S-doped Σ7 (21-30)[0001] symmetric tilt grain boundary of hcp Ru, replacing Ru at the most open boundary site, coverage of one solute atom per 0.61 nm² by r²SCAN (remark: this method missed its lab check) -> energy change on moving the solute from a substitutional site in bulk Ru to the segregation site -1.37 eV